Computed values

DFT (PBEsol) predicts that the band of the antisymmetric deformation of CH3 bonded to Si (2 modes per cell) at the reacting site after the step SiH3CH3(g) → SiH2CH3* + H* (at the two atoms of one dimer (bare Si and bare Ge)) on Si(001)-2×1 surface without adsorbates (simulation cell of 2.4 nm²) (remark: not checked against measurements; the product may have lower forms; rough, from few k-points) has an in-plane IR intensity per cell (x + y) of 36 km/mol.
r2SCAN+rVV10 gives the band of the skeletal bend at Si bonded to C and three O (mixed with the skeletal bend at C bonded to two C and Si; skeletal bend at CH bonded to two C; one mode per cell) at the reacting site after the step O-H* + SiPh(OMe)3 → O-SiPh(OMe)2* + MeOH on α-cristobalite SiO2(101) with 4.9 single silanols per nm² (1.6 nm² cell) (remark: not checked against measurements; the product may have lower forms) an IR intensity per cell with the field normal to the surface of 0.1 km/mol.